| compound | space group | case | theory | result |
|---|---|---|---|---|
| hcp Rb | P63/mmc | - | PBEsol | density of states within about 0.4 eV of the Fermi energy 0.880 states/eV per atom |
| Hg3Zn3S4Se2 | Pmm2 | As substituting for S (site 1 of 4), 1 in 8 | optB88-vdW | calculated HOMO-LUMO gap 0.000 eV |